DFT results

formula, symmetry, system, method, remark, result
Pt4Ni4Ga, I4/mmm, -, r2SCAN, -, net magnetic moment μ 0.41 μ_B/atom
LaRuOsSi2, I-4m2, -, PET-OMat-S (machine-learned potential), -, volume 18.0 Å3/atom
Ta2PdNi3Al2, P3m1, cell parameters taken from Zr2PdNi3Al2, r2SCAN-L, "doubtful: the average over energy may be far from the value at the Fermi level itself, and can even change the other way", density of electronic states g(E) within roughly 0.2 eV on either side of the Fermi level 0.638 states/eV per atom
TiNiGe, P-6m2, on the lattice of TiIrGe, PBEsol, doubtful, largest on-site spin moment 0.000 Bohr magnetons